{"compound": "Cl-covered Si(001)-2×1 with rebonded SB steps", "system": "reaction Si2H6(g) + Cl* → SiH3* + SiH3Cl(g) (exchange with a surface group; the two bonds swap partners) at a surface Si atom that is rebonded to a step, 4.73 nm² cell", "method": "HSE06-D3(BJ)//r2SCAN+rVV10 with a CCSD(T) cluster correction", "remark": "not checked against measurements; includes a rearrangement after desorption; other bonds change too; the product isn't quite the equation's", "product desorption energy [eV]": -1.78}
{"compound": "hexagonal La₂O₃", "space_group": "P3̄m1, trigonal", "system": "manganese incorporated on the lanthanum sublattice, M_tot = 4 μ_B at q = 0, M_tot = 5 μ_B at q = -1", "method": "DFT-HSE06", "remark": "a lower electronic state was found; the carrier changes its orbital on the way; one vibration describes it poorly; the host also self-traps holes; such barriers missed their lab check, and real ones can be far lower", "Marcus-theory energy barrier to hole capture, initial charge -1 [eV]": 0.00}
{"compound": "CH₃NH* → CH₃N* + H* on Rh(111)", "method": "harmonic transition-state theory on RPBE//rev-vdW-DF2", "log10 of the forward rate constant in s⁻¹ at 200 °C": 5.3, "log10 of the forward rate constant in s⁻¹ at 300 °C": 6.7, "log10 of the forward rate constant in s⁻¹ at 400 °C": 7.8, "base-10 logarithm of the per-site reverse rate constant in s⁻¹ at 300 °C and unit coverages": 1.6}
{"compound": "layered hexagonal phase of AlN with an yttrium cation fraction of 16.7%, constrained to stay flat", "system": "in-plane cell vectors of the wurtzite phase's (0001) plane scaled by 0% biaxial strain, one special quasi-random Al₄₀Y₈N₄₈ cell", "method": "DFT-PBEsol", "remark": "not checked against measurements", "lattice constant a [Å]": 3.230, "unit-cell dimension along the c axis [Å]": 4.628}
{"compound": "the gas-phase reaction SiH3OH → SiHOH + H2", "method": "ωB97M(2)//PBE0-D3(BJ)", "remark": "the same calculation in ωB97M-V missed its lab check on main-group barriers", "ΔH‡_298 (single step) [kJ mol⁻¹]": 278.1}
{"compound": "4H-SiC", "space_group": "P6₃mc, hexagonal", "system": "nitrogen in an interstitial position, 4H polytype, charge 0, spin 1/2, about Cs symmetry, nucleus: Si with 4 C at 1.85 to 1.89 Å, 4.4 Å from the atom with the most spin, mean of 2 alike", "method": "PBEsol on HSE06 geometries", "remark": "the isotropic part lacks core polarization", "isotropic hyperfine constant a(²⁹Si) [MHz]": -15.0, "A_dip(²⁹Si) (A∥ = A_iso + 2A_dip) [MHz]": -1.52}
{"compound": "reaction RuCl₂(CO)₃* + Zn* → RuCl(CO)₃* + ZnCl* on the Ru(0001) surface", "method": "harmonic transition-state theory on RPBE//rev-vdW-DF2", "remark": "only an estimate, as no saddle converged", "log10 of the forward rate constant in site⁻¹ s⁻¹ at 200 °C and unit coverages": 8.2, "log10 of the forward rate constant in site⁻¹ s⁻¹ at 300 °C and unit coverages": 9.0, "log10 of the forward rate constant in site⁻¹ s⁻¹ at 400 °C and unit coverages": 9.5, "base-10 logarithm of the per-site reverse rate constant in s⁻¹ at 300 °C and unit coverages": 4.9}
{"compound": "gaseous MoO2(OiPr)", "system": "name: isopropoxodioxomolybdenum", "method": "ωB97M-V without VV10//ωB97X-D3(BJ)", "permanent dipole moment [D]": 4.28}
{"compound": "gaseous tris(tert-butoxy)(hydroxy)silane (Si(OH)(OtBu)3)", "system": "C atom (bonded to O and 3 C; one of 3 alike), isolated molecule", "method": "PBEsol ΔSCF on r2SCAN+rVV10 geometries", "C 1s CEBE (vs. vacuum, calibrated to one measured line) [eV]": 292.09, "C 1s binding energy shift relative to C bonded to 4 H in gas-phase CH₄ [eV]": 1.25}
{"compound": "clean germanium (111) surface with a 2×2 array of adatoms", "system": "reaction GeH4(g) → GeH3* + H* (dissociative adsorption; GeH3 goes to the Ge rest atom and H to the Ge adatom) at an adatom and the nearest rest atom (bare Ge and bare Ge), slab model with a 1.66 nm² lateral cell", "method": "transition-state theory on RPBE//r2SCAN+rVV10", "remark": "r2SCAN+rVV10 missed its lab check on barriers", "log10 of the gas-surface reaction rate in s⁻¹ per free site at a reactant gas pressure of 1 Torr and 300 °C": -7.7, "log10 of the gas-surface reaction rate in s⁻¹ per free site at a reactant gas pressure of 1 Torr and 400 °C": -6.2, "log10 of the gas-surface reaction rate in s⁻¹ per free site at a reactant gas pressure of 1 Torr and 500 °C": -5.0}
{"compound": "a shorted capacitor of polar (Pca21) Hf0.5Zr0.5O2 (001) between Mo(110) electrodes", "system": "8 cation planes thick, ordered alloy, bcc Mo strained to fit the film, abrupt single-domain model, polarization counted from cubic fluorite, with W in place of all the outermost cations and 1 O added for each outermost cation at its top interface, polarized toward the top interface", "method": "RPBE on r2SCAN+rVV10 geometries", "remark": "the same calculation in HSE06 missed its lab check", "EC − EF at the interface that the polarisation points away from [eV]": 1.48, "n-type SBH (polarization into the interface) [eV]": 1.21, "hole barrier Φh at the interface with negative bound polarization charge [eV]": 2.68, "hole barrier height for polarization directed toward the interface [eV]": 2.95}
{"compound": "bare W(110)", "system": "surface W atom (bonded to 10 W, and to N of the adsorbate; 0.1 Å above the adsorbate-free surface's top heavy atom) beside intact adsorbed NMe3, coverage 0.88 per nm²", "method": "RPBE ΔSCF on r2SCAN+rVV10 geometries", "remark": "its lab check passed, but had no case like this", "binding energy Eb of the tungsten 4f7/2 level with respect to the Fermi energy after calibration to one experimental line [eV]": 31.31, "W 4f7/2 binding energy shift relative to the substrate peak [eV]": -0.08}